Formula  Space group  Case  Functional  Remark  Result
transition state 3 of HF2⁻/NH4⁺ attack on the Si-Ge bond of the SiGe model cluster SiH(OH)2-GeH3 in water  -  3 further explicit waters, etchant at 1 mol/L, its parts already together, associative path; at this point: H transfer  B3LYP-D4/C-PCM  -  Si(central)–Ge(leaving) bond length 6.144 Å; magnitude of the imaginary wavenumber 983 cm^-1
iron-doped 2H-MoSe2 (P63/mmc) at a doping level of 6.7×10²⁰ atoms/cm³ (4.17% Mo-site substitution)  -  bulk layered, fixed cell of the undoped crystal (r2SCAN+rVV10), periodic neutral dopants, C2v site, SOC excluded  TASK on r2SCAN+rVV10 geometries  not checked against measurements; another form is close in energy, and other methods may prefer it  magnetic moment per impurity atom 2 μB; Fe magnetic moment 2.39 μB; magnetic moment on the atoms neighboring Fe -0.38 μB
MgZnO2  Pmc21  P on O's site, an ordered alloy, on the 2a site with 2 Mg + 2 Zn neighbours at a mean 1.98 Å  HSE06  not checked against measurements  lowest stable charge state -1 e
amorphous Ga-Zn oxide (Ga:Zn = 1:1)  -  O atom (bonded to 4 Zn; 2.55 Å from the defect) at an O vacancy holding one H (charge -1; as H on metal; the missing O was bonded to 2 Ga and 2 Zn; nearest metals Ga at 1.1 Å, Ga at 1.7 Å, Zn at 2.3 Å, Zn at 2.4 Å and Zn at 3.5 Å)  HSE06 on r2SCAN geometries  such values missed their lab check; a learned potential made the glass; metals trap two of the electrons  oxygen-17 quadrupolar coupling C_Q -3.45 MHz
amorphous Ga-Zn oxide (Ga:Zn = 2:1)  -  O atom (bonded to 2 Ga and 1 Zn; 3.24 Å from the defect) at an O vacancy (charge 0; the missing O was bonded to 2 Ga and 1 Zn; nearest metals Ga at 1.4 Å, Ga at 1.7 Å, Zn at 2.1 Å, Ga at 3.5 Å and Ga at 3.8 Å)  r2SCAN  not checked against measurements; a learned potential made the glass; with the core hole its sign may differ  initial-state contribution to the O 1s binding energy shift from the average over O atoms in the defect-free film -0.75 eV; initial-state oxygen 1s core-electron binding energy minus that of the same atom without the defect -0.15 eV
hydroxylated α-Al2O3(0001), with 15.3 bridging OH per nm²  -  band of the symmetric Al-O stretch of OH bonded to two Al and Hf (mixed with the symmetric Hf-O stretch of OH bonded to Hf; one mode per cell) at the reacting site before the step O-H* + O-Hf(OH)3* → (O)2Hf(OH)2* + H2O (earlier: HfCl4 binds at O-H and loses Cl as HCl, then H2O replaces the grafted group's Cl with OH, releasing HCl (three times)), 1.4 nm² cell  rev-vdW-DF2  not checked against measurements; less sure, as it couples to atoms that were held  per-cell infrared absorption intensity for light polarized normal to the surface 0.4 km/mol
gaseous MoCl4(PMe3)2  -  name: tetrachlorobis(trimethylphosphine)molybdenum  binary-encounter-Bethe (BEB) theory on Hartree-Fock orbitals with an ωB97M-V threshold  not checked against measurements; its ionization threshold is unsure  Maxwellian electron-impact ionization rate coefficient at Te = 2 eV 1.1e-15 m³/s
wurtzite AlN  P63mc  Ge on Al's site next to a vacancy of N, charge -1, spin 1/2, about Cs symmetry  DD-PBE0 on HSE06 geometries  this charge is never the stable one  net unpaired spin on all aluminum atoms combined 0.60 electrons; net unpaired spin on all germanium atoms combined 0.09 electrons; net unpaired spin on all nitrogen atoms combined 0.30 electrons
dissociation of one (CH3)3CN ligand from adsorbed Mo((CH3)3CN)2(N(CH3)2)2, giving Mo((CH3)3CN)(N(CH3)2)2* and (CH3)3CN*, on Mo(321) at a NH precoverage of 9.0 nm⁻²  -  surface cell area 1.67 nm²  harmonic transition-state theory on optB88-vdW//rev-vdW-DF2  the same calculation in rev-vdW-DF2 missed its lab check on clean surfaces' barriers; the layer rearranges into a higher form than its reference, and a lower one may exist; it may split as it lands; the barrier may be far too high, as the path may not begin at the reactant's lowest pose; the search may have missed a lower arrangement of the layer; DFT didn't follow the whole path; may be too fast, as any rise to the separated fragments isn't counted  log10 k_fwd (s⁻¹) at 200 °C -14.2; log10 k_fwd (s⁻¹) at 300 °C -9.6; log10 k_fwd (s⁻¹) at 400 °C -6.3
diamond cubic Si  Fd-3m  Te on Si's site next to interstitial F, charge 0, spin 1/2, about C3v symmetry, nucleus: Si with 4 Si at 2.35 to 2.36 Å, 3.68 Å from the atom with the most spin, mean of 6 alike  HSE06  the cell is far too small for this state; sensitive to the k-mesh; the isotropic part lacks core polarization  ²⁹Si HFC Axx (principal value of smallest magnitude) -11.9 MHz; middle principal silicon-29 HFC value by magnitude -12.6 MHz; ²⁹Si principal hyperfine coupling constant of largest magnitude -14.0 MHz
amorphous In-Zn oxide (In:Zn = 1:2)  -  O atom (bonded to 1 In and 3 Zn; 2.95 Å from the defect) at an O vacancy holding two H (charge 0; as two H on metals; the missing O was bonded to 2 In and 1 Zn; nearest metals Zn at 1.8 Å, In at 1.9 Å, In at 2.4 Å, In at 3.1 Å and Zn at 3.6 Å)  HSE06 on r2SCAN geometries  such values missed their lab check; a learned potential made the glass  oxygen-17 quadrupolar coupling C_Q 2.88 MHz
B-Nb2O5  C2/c  interstitial Ni  r2SCAN  a lower state may be missing  Ni site-projected magnetic moment inside the PAW augmentation sphere, defect charge +2 1.58 μB; Ni site-projected magnetic moment inside the PAW augmentation sphere, defect charge +1 1.15 μB
α-quartz SiO2(0001) surface with 9.7 F atoms/nm²  -  etch step (*O)2SiF2 + HF(g) + H2O(g) → (*O)SiF3 + *OH + H2O(g) (HF breaking the Si-O back bond, with H2O as the proton's relay), 1.44 nm² surface cell  r2SCAN+rVV10  this method missed its lab check on barriers; a barrierless path may exist; the saddle may be that of another motion  E_act (adsorbed reactants → TS) 0.71 eV; TS energy relative to isolated reactants -0.16 eV; reverse activation energy relative to the adsorbed products 0.56 eV
AlH2F* → AlHF* + H* on the Al-terminated Ni2Al3(10-11) surface  -  -  rev-vdW-DF2  this method missed its lab check  energy barrier for the surface reaction from the adsorbed initial state 0.40 eV; transition-state energy referenced to the vapour-phase reactant -1.88 eV
SiH2I on Co/Si-terminated CoSi(100) with 13.7 preadsorbed Si atoms per nm²  -  surface cell area 1.17 nm²  rev-vdW-DF2  -  shortest bond from adsorbate Si to surface Si 2.35 Å; intra-adsorbate Si–H bond length 1.49 Å; intra-adsorbate Si–I bond length 2.49 Å
CH3/C54-TiSi2(111) (Si-terminated, Si precoverage 8.8 nm⁻²)  -  surface cell area 1.36 nm²  r2SCAN+rVV10//rev-vdW-DF2  the same calculation in rev-vdW-DF2 missed its lab check on clean surfaces  E_ads (negative if bound) -2.51 eV; change in adsorption energy relative to the clean surface (positive = weaker binding) -0.43 eV
GaN  -  F_i-Sn_Ga pair, charge +1, spin 1/2, about C1 symmetry, nucleus: Ga with 4 N at 1.94 to 1.95 Å, 1.95 Å from the atom with the most spin  HSE06  the isotropic part lacks core polarization  ⁶⁹Ga isotropic hyperfine coupling -76.5 MHz; b(⁶⁹Ga) (axial hf term, A∥ = a + 2b) -1.97 MHz
h-BN  P63/mmc  Al on B's site next to B on N's site, at the measured lattice, charge +1, spin 1/2, about Cs symmetry, nucleus: Al with 3 N at 1.77 to 1.99 Å, part of the defect, 2.19 Å from the atom with the most spin  PBEsol on HSE06 geometries  the isotropic part lacks core polarization  isotropic ²⁷Al HFCC 154 MHz; ²⁷Al anisotropic hyperfine constant b (A∥ = a + 2b) 14.9 MHz
elementary step Al(C2H5)Cl* → Al(C2H5)* + Cl* on the Al/Cu-terminated θ-CuAl2(101) surface  -  -  r2SCAN+rVV10//rev-vdW-DF2  the same calculation in rev-vdW-DF2 missed its lab check; the surface itself rearranges  energy barrier for the surface reaction from the adsorbed initial state 0.18 eV
Sc substituting for one Si atom at a depth of 5.0 Å in Ni/Si-terminated NiSi(010)  -  b < a < c setting  BEEF-vdW on rescaled rev-vdW-DF2 geometries  the same calculation in rev-vdW-DF2 missed its lab check on pure metals  energy to replace one silicon atom with scandium using the elemental solids as reservoirs 0.28 eV
hydroxylated hexagonal La2O3(0001) with 10.0 × 10¹⁴ OH per cm²  -  band of the symmetric La-O stretch of OH bonded to Hf and two La (one mode per cell) at the reacting site after the step O-H* + O-HfCl3* → (O)2HfCl2* + HCl (earlier: HfCl4 binds at O-H and loses Cl as HCl), cell area 1.2 nm²  rev-vdW-DF2  one of several forms of this termination; the product may have lower forms  average length of the bonds undergoing the stretching vibration 2.476 Å
[GeF2(OH)]- (solvent: water)  -  trigonal-pyramidal coordination, total spin 0  ωB97M-V/SMD//B3LYP-D4 with no outer waters  -  HOMO eigenvalue -8.677 eV; energy of the lowest unoccupied molecular orbital (which may be diffuse) 1.378 eV; implicit solvation energy -266.2 kJ mol⁻¹; electric dipole moment μ (centre-of-mass origin) 5.32 D
Ru2Al3  I4/mmm, no. 139  B_i center, B2H6 and H2 partial pressures of 1 bar each, compound formation neglected  RPBE on rescaled r2SCAN geometries  not checked against measurements  base-10 logarithm of the solid solubility of boron at 100 °C in atoms per matrix atom -7.2
bilayer of H-MoSeTe (Te-Mo-Se from the bottom) on H-MoSeTe (Se-Mo-Te from the bottom) sliding from AbA BaB to AbA CbC stacking  -  site letters run upward through the stack, cations lowercase and anions uppercase  optB86b-vdW  not checked against measurements; sensitive to the choice of valence shells  AbA BaB interlayer binding energy 26.23 meV Å⁻²; energy barrier for sliding out of AbA BaB stacking 49.70 meV per unit cell; activation energy per unit area for sliding away from the AbA BaB registry 4.949 meV Å⁻²; barrier to interlayer slip out of AbA CbC stacking 0.81 meV per unit cell; peak interlayer shear stress on sliding from AbA BaB stacking 894 MPa
reaction Ni(Me-amd)2(g) + 2/5 (CH3)3CNH2(g) → Ni(s) + 16/5 CH3NHCHCH2(g) + 3/5 N2(g)  -  Me-amd: N,N'-dimethylacetamidinate  optB88-vdW//rev-vdW-DF2  this method missed its lab check, putting depositions too far uphill  ΔE_elec of reaction 1.10 eV; Gibbs reaction energy at 200 °C, all gases at 1 bar each -0.78 eV; Gibbs reaction energy at 300 °C, all gases at 1 bar each -1.15 eV; Gibbs reaction energy at 400 °C, all gases at 1 bar each -1.52 eV
gaseous Co(CF3)(CO)3  -  name: tricarbonyl(trifluoromethyl)cobalt  PBE0-D3(BJ)//ωB97X-D3(BJ)  a ground state's spin is unsure  singlet–triplet splitting ΔEST (triplet minus singlet, no ZPE) 0.09 eV
amorphous hydrogenated silicon carbide (a-SiC:H) containing 42 at.% hydrogen (Si40C44H60 model)  -  reaction Si-Si + H2S → Si-SH + H-Si of one molecule with one Si-Si bond, at one representative 2.47 Å bond, attacked Si coordinated to 3 C and 1 Si, leaving Si coordinated to 3 C and 1 Si at 101°, 110° and 119° to that bond  r2SCAN+rVV10  this method missed its lab check on reaction energies; the glass is a bond-switching model  Gibbs energy of reaction ΔrG (25 °C, all partial pressures 1 bar) 1.05 eV; Gibbs energy of reaction ΔrG (400 °C, all partial pressures 1 bar) 1.71 eV; Gibbs energy of reaction ΔrG (900 °C, all partial pressures 1 bar) 2.54 eV
MgZnO2 (Pmc21) with In on 3.12% of the Zn sites (6.6×10²⁰ cm⁻³)  -  ordered alloy, periodic array of neutral dopants, at the undoped r2SCAN lattice  r2SCAN  the same calculation in HSE06 missed its lab check  change in optical m* on switching on spin-orbit coupling for the pristine host in the rigid-band approximation (RBA) at the same n-type carrier density 0.0 %
bilayer of GaSe-type GaInS2 (S-In-Ga-S from the bottom) on ZrS2 in AbC AbbA stacking  -  bottom-up stacking notation, uppercase anions, strained into a commensurate 1×1 cell  HSE06-D3(BJ) on r2SCAN+rVV10 geometries  not checked against measurements  electrostatic potential jump from the vacuum below to the vacuum above 433.6 mV
interstitial F in non-crystalline In-Zn oxide of metal ratio In:Zn = 1:3  -  site-averaged value  HSE06 + transition-state theory with r2SCAN prefactors  a learned potential made the glass; not checked against measurements; a lower hop is often missed; one hop doesn't show how mobile it is  log10 k_hop for F relocating by its lowest-barrier hop, k in s⁻¹, q = -1, 100 °C 1.9; log10 k_hop for F relocating by its lowest-barrier hop, k in s⁻¹, q = -1, 250 °C 5.0; log10 k_hop for F relocating by its lowest-barrier hop, k in s⁻¹, q = -1, 400 °C 6.7
rearranged configuration of clean monoclinic ZrO2(001) after HCl adsorption at 8.4 molecules/nm²  -  removal of one surface atom as H2O(g), 1.07 nm² surface cell  RPBE//r2SCAN+rVV10  not checked against measurements; a rebuilt layer, which a real surface needn't reach; an upper bound  E_removal (easiest site found, any ligands from the surface) 0.83 eV
pristine In0.5Ga0.5As(110)  -  etch step Cl2(g) → Cl (on 1 As) + Cl (on 1 Ga) (Cl2 breaking its Cl-Cl bond), 1.46 nm² surface cell  r2SCAN+rVV10  the alloy is an ordered stand-in  scissile Cl–Cl bond length in the transition-state geometry 2.41 Å